According to DFT (PBE), Ga2AlP2As (P3m1) has a transverse speed of sound in a polycrystal of 3.469 km/s and an elastic Debye temperature of 410.2 K.